tetragonal VPd₂NiGe₂ [No. 115], (001)-oriented surface, 19.9 Å thick film
functional: DFT-PBEsol
net magnetization: 0.4 Bohr magnetons per atom

orthorhombic EuFeO₃ [No. 62]
functional: r2SCAN+SOC
remark: not the ground state
net magnetization: 2.1 Bohr magnetons per atom
measured: saturation moment per atom 0.008 μB (orthoferrite, in a saturating field, weak ferromagnetic moment of canted antiferromagnet)

trigonal Co₂Ag [No. 164]
functional: hybrid DFT (HSE06)
net magnetization: 1.4 Bohr magnetons per atom

tetragonal Re₄FeSi₃ [No. 140]
functional: TASK
net magnetization: 0.3 Bohr magnetons per atom

monoclinic Co₃GaAl₂In [No. 12]
functional: OFR2
net magnetization: 0.1 Bohr magnetons per atom

NaCl-type neodymium phosphide
functional: DFT (r2SCAN)
net magnetization: 1.5 Bohr magnetons per atom

trigonal Fe₂Ga₂S₅ [No. 164]
functional: v2-sregTM
remark: not the ground state
net magnetization: 0.9 Bohr magnetons per atom

monoclinic Mn₃Fe₉Co₂Ni [No. 8]
functional: DFT-PBEsol
remark: doubtful
net magnetization: 0.1 Bohr magnetons per atom

Cu2FeAlO4 [P-3m1], (10-10) surface, 12.2 Å film
functional: r2SCAN+rVV10
net magnetization: 0.6 Bohr magnetons per atom

orthorhombic VCoAs [No. 62], (001)-oriented surface, 10.3 Å thick film
functional: DFT (LDA)
net magnetization: 0.1 Bohr magnetons per atom

tetragonal CoPtNi₂Al₂ [No. 99], (110)-oriented surface, 4.0 Å thick film
functional: DFT (r2SCAN)
net magnetization: 0.4 Bohr magnetons per atom

orthorhombic MnCr₂WO₈ [No. 65]
functional: HLE17
net magnetization: 0.7 Bohr magnetons per atom

monoclinic TiTaO₄ [No. 13], (001)-oriented surface, 10.0 Å thick film
functional: v2-sregTM
net magnetization: 0.2 Bohr magnetons per atom

cubic Mn₁₂SiGe₃ [No. 221]
functional: DFT-PBEsol
remark: doubtful
net magnetization: 0.3 Bohr magnetons per atom

tetragonal Rb₂VCl₄Br₂ [No. 139]
functional: mBEEF
net magnetization: 0.1 Bohr magnetons per atom

hexagonal Ti₃PdPt₂In₃ [No. 174]
functional: DFT-PBEsol
net magnetization: 0.1 Bohr magnetons per atom

V₃PO₇, film with its surfaces parallel to the (112̄0) planes, ≈8-Å-thick layer with the outermost V substituted by Ti, indices in the ordered crystal's lattice basis
functional: DFT (r2SCAN)
net magnetization: 0.5 Bohr magnetons per atom

Ti2FeIr [Fm-3m], (110) surface, 4.3 Å film
functional: DFT-PBEsol
net magnetization: 0.0 Bohr magnetons per atom

CoPt5 [Cmmm], (100) surface, 7.7 Å film
functional: HSE03
remark: doubtful: the cells may be in different spin or electronic states, so their differences needn't come from the stated change
net magnetization: 0.5 Bohr magnetons per atom

Y₈RuCu₂, film with its surfaces parallel to the (110) planes, ≈10-Å-thick layer with the outermost Y substituted by La, indices in the ordered crystal's lattice basis
functional: hybrid DFT (HSE06)
net magnetization: 0.2 Bohr magnetons per atom

MnFeAs [P-62m], (10-10) surface, 21.4 Å film
functional: DFT-PBEsol
net magnetization: 1.5 Bohr magnetons per atom

tetragonal FePt₂Zn [No. 123], (110)-oriented surface, 7.8 Å thick film
functional: DFT (r2SCAN)
net magnetization: 0.9 Bohr magnetons per atom

orthorhombic FePtCu [No. 44], (100)-oriented surface, 5.4 Å thick film
functional: DFT-PBEsol
net magnetization: 1.1 Bohr magnetons per atom

orthorhombic Co₃Si [No. 59], (100)-oriented surface, 5.9 Å thick film
functional: DFT-PBEsol
net magnetization: 0.9 Bohr magnetons per atom